Calculated properties

Crystal; System; Theory; Remark; Mean S-Au ICOHP (added S bonded to 3 Au) [eV]; Mean S-Au bond order ICOBI (added S bonded to 3 Au)
S/Au(100) with 8.9 S atoms nm⁻² adsorbed on the originally clean surface; simulation cell with a 1.34 nm² cross-section parallel to the surface; r²SCAN+rVV10; "a rebuilt layer, which a real surface needn't reach; from a provisional projection"; -2.72; 0.44